1. ScHfN (#187), at 2.5 GPa: LAK average DOS within approximately ±0.2 eV of the Fermi level 0.346 states/eV per atom